Simulation summary

complex of one oxygen vacancy and 2 hydrogen atoms near the a-Al2O3/a-InGaZn4O7 interface, at a depth of 5.2 Å in amorphous Al2O3 from interface 1 | HISS (remark: one site in one model; one charge is only metastable; includes a wider rearrangement of the stack; the same calculation in HSE06 missed its lab check) | ε(+2/+1) − E_VBM, a-InGaZn4O7 7.36 eV | ε(+2/0) − E_VBM, a-InGaZn4O7 4.07 eV